nickel (Ni) (space group Fm-3m), F_i, ferromagnetic, most stable site, F next to 4 Ni | RPBE | shortest F-Ni interatomic distance 1.90 Å | shortest distance from F to any Ni site of the undistorted host lattice 1.54 Å